hexagonal NSi<sub>3</sub> (space group P6<sub>3</sub>22)
functional: HSE06 hybrid DFT
remark: without LO-TO splitting
top optical phonon: 388 cm-1